Calculated properties

At the PET-OMAD-S (machine-learned potential) level, TaNbC2 in P-6 (-2% biaxial strain in the (10-10) plane) shows a strain energy per atom of 14.59 meV atom⁻¹ and a mean in-plane stress (negative in compression) of -10.06 GPa.
At the GGA-PBE level, GaMgN4ScSn in Pm (+1.2% biaxial strain parallel to (100)) shows a strain energy per atom of 2.836 meV atom⁻¹ and a mean in-plane stress (negative in compression) of 2.754 GPa.
At the PBE+D3(BJ) level, PbSb2O6-type O6Sb2Sr in P-31m (-1.5% biaxial strain parallel to (0001)) shows a strain energy per atom of 5.395 meV atom⁻¹ and a mean in-plane stress (negative in compression) of -3.927 GPa.
According to PBEsol+D3, AlCl3 in C2/m (uniaxially strained by -0.5% along [010]) has a strain energy per atom of 0.119 meV atom⁻¹ and a uniaxial tensile stress (negative in compression) of -0.385 GPa.
At the GGA-PBEsol level, AsIn7P6 in R3m (+0.8% biaxial strain parallel to (0001)) shows a strain energy per atom of 1.345 meV atom⁻¹ and a mean in-plane stress (negative in compression) of 1.053 GPa.
At the r2SCAN+D3(BJ) level, a two-dimensional crystal of S2Sn (uniaxial strain ε_xx = +2%, x ∥ shortest lattice vector) shows a strain energy per atom of 3.457 meV atom⁻¹ and a uniaxial membrane stress (negative in compression) of 1.399 N/m.
At the PBE+D3(BJ) level, InTe in P6_3/mmc (-3.6% biaxial strain in (0001), no Poisson relaxation) shows a strain energy per atom of 21.97 meV atom⁻¹ and a mean in-plane stress (negative in compression) of -2.863 GPa.
According to SevenNet-0 (machine-learned potential), Hf2LaNaO6 in I-42m (-2% biaxial strain parallel to (110)) has a strain energy per atom of 12.44 meV atom⁻¹ and a mean in-plane stress (negative in compression) of -7.656 GPa.
At the PET-OMat-S (machine-learned potential) level, NbO4V in Cmmm (-0.8% biaxial strain parallel to (001)) shows a strain energy per atom of 1.342 meV atom⁻¹ and a mean in-plane stress (negative in compression) of -2.304 GPa.
At the SevenNet-0 (machine-learned potential) level, Ge4HfN8Si in R3m (+0.8% biaxial strain parallel to (10-10)) shows a strain energy per atom of 1.440 meV atom⁻¹ and a mean in-plane stress (negative in compression) of 2.723 GPa.
At the MACE-MPA-0 (machine-learned potential) level, Ta3TiSi8 in C222 (-2.4% uniaxial strain along [010]) shows a strain energy per atom of 10.16 meV atom⁻¹ and a uniaxial tensile stress (negative in compression) of -9.503 GPa.
According to GFN1-xTB (tight binding), Ge5Si in Imm2 (uniaxially strained by -1% along [100]) has a strain energy per atom of 0.759 meV atom⁻¹ and a uniaxial tensile stress (negative in compression) of -1.012 GPa.